Calculated properties

ordered Sc<sub>0.8</sub>In<sub>0.2</sub>N (space group R-3m) / PBE / lattice constant a: 3.231 Å / lattice constant c: 39.28 Å / density: 5.117 g/cm³ / mean distance to the nearest neighbour: 2.268 Å
ScTaSbP (space group P-6m2), -1.2% uniaxial strain along [0001] / PBEsol / lattice constant a: 3.742 Å / lattice constant c: 25.75 Å / density: 8.055 g/cm³ / mean distance to the nearest neighbour: 2.608 Å / shortest distance from Sc to its first shell of neighbours: 2.583 Å / longest distance from Sc to its first shell of neighbours: 2.591 Å
lead cobalt manganese oxide (PbCo<sub>3</sub>Mn<sub>4</sub>O<sub>12</sub>) (space group R-3) / PBE+U / lattice constant a: 10.52 Å / lattice constant c: 6.468 Å
ordered AlSe<sub>0.75</sub>S<sub>0.25</sub> (space group P3m1), +1% axial strain in the [11-20] direction / PBE+D3(BJ) / lattice constant a: 3.687 Å / lattice constant c: 16.13 Å / density: 3.276 g/cm³ / mean distance to the nearest neighbour: 2.417 Å / shortest distance from Se to its first shell of neighbours: 2.439 Å / longest distance from Se to its first shell of neighbours: 2.445 Å
ordered MoS<sub>0.25</sub>Se<sub>1.75</sub> (space group Cm), +1.6% axial strain in the [010] direction / PBE+D3(BJ) / lattice constant a: 25.88 Å / lattice constant b: 3.314 Å / lattice constant c: 5.627 Å / density: 6.830 g/cm³ / mean distance to the nearest neighbour: 2.493 Å / shortest distance from S to its first shell of neighbours: 2.398 Å
tin molybdenum sulfide (SnMoS<sub>4</sub>) (space group P-6m2), +2.4% (0001) biaxial strain / rev-vdW-DF2 / lattice constant a: 3.467 Å / lattice constant c: 11.94 Å / density: 4.581 g/cm³ / mean distance to the nearest neighbour: 2.538 Å / shortest distance from Sn to its first shell of neighbours: 2.586 Å / longest distance from Sn to its first shell of neighbours: 2.586 Å
hafnium zirconium titanium silicide (HfZrTi<sub>2</sub>Si<sub>4</sub>) (space group Pm), -1% (001) biaxial strain / PBE / lattice constant a: 5.111 Å / lattice constant b: 3.681 Å / lattice constant c: 6.843 Å / density: 6.163 g/cm³ / mean distance to the nearest neighbour: 2.527 Å / shortest distance from Hf to its first shell of neighbours: 2.646 Å
lithium copper cobalt oxide (Li<sub>4</sub>CuCoO<sub>4</sub>) (space group P2/m), -1% (001) biaxial strain / PBE / lattice constant a: 5.230 Å / lattice constant b: 2.784 Å / lattice constant c: 6.714 Å / density: 3.772 g/cm³ / mean distance to the nearest neighbour: 1.932 Å / shortest distance from Co to its first shell of neighbours: 1.889 Å
HgZnSTe (space group R3m), at 2 GPa / r2SCAN / lattice constant a: 4.218 Å / lattice constant c: 20.48 Å / density: 6.722 g/cm³ / mean distance to the nearest neighbour: 2.440 Å
Ga<sub>2</sub>Al<sub>2</sub>N<sub>3</sub>Sb (space group Pm), -2.25% (001) biaxial strain / r2SCAN / lattice constant a: 4.425 Å / lattice constant b: 3.119 Å / lattice constant c: 8.361 Å / density: 5.143 g/cm³ / mean distance to the nearest neighbour: 1.985 Å / shortest distance from N to its first shell of neighbours: 1.799 Å
ordered Hf<sub>0.6</sub>Zr<sub>0.4</sub>S<sub>2</sub> (space group C2/m), +2% axial strain in the [010] direction / PBE+D3(BJ) / lattice constant a: 31.16 Å / lattice constant b: 3.686 Å / lattice constant c: 5.720 Å / density: 5.250 g/cm³ / mean distance to the nearest neighbour: 2.538 Å / shortest distance from Zr to its first shell of neighbours: 2.553 Å
wurtzite InN (space group P63mc), +1.6% uniaxial strain along [0001] / PBEsol / lattice constant a: 3.517 Å / lattice constant c: 5.798 Å / density: 6.890 g/cm³ / mean distance to the nearest neighbour: 2.157 Å / shortest distance from In to its first shell of neighbours: 2.157 Å / longest distance from In to its first shell of neighbours: 2.172 Å [experimental value: unstrained InN (P63mc): density = 6.81 g/cm³ (298 K); unstrained InN (wurtzite, P63mc): a = 3.54 Å (298 K)]
ordered Ga<sub>0.5</sub>Al<sub>0.5</sub>N (space group R3m), at a pressure of 0.5 GPa / PBE / lattice constant a: 3.161 Å / lattice constant c: 15.49 Å / density: 4.634 g/cm³ / mean distance to the nearest neighbour: 1.916 Å / mean distance from the N site to its 4 nearest neighbours: 1.936 Å
Nd-La-Co compound NdLaCo<sub>10</sub> (space group Pmmm), -1.5% (100) biaxial strain / PBE / lattice constant a: 4.022 Å / lattice constant b: 4.887 Å / lattice constant c: 8.550 Å / density: 8.620 g/cm³ / mean distance to the nearest neighbour: 2.496 Å / shortest distance from La to its first shell of neighbours: 2.876 Å
NiSbTe<sub>4</sub> (space group P2/m) / PBEsol / lattice constant a: 5.256 Å / lattice constant b: 3.988 Å / lattice constant c: 7.430 Å / density: 7.373 g/cm³ / mean distance to the nearest neighbour: 2.680 Å / β of the conventional cell: 92.38 °
strontium aluminum zirconium oxide (SrAl<sub>2</sub>ZrO<sub>6</sub>) (space group P4/mmm) / PBEsol / lattice constant a: 3.672 Å / lattice constant c: 7.364 Å / density: 5.499 g/cm³ / mean distance to the nearest neighbour: 1.975 Å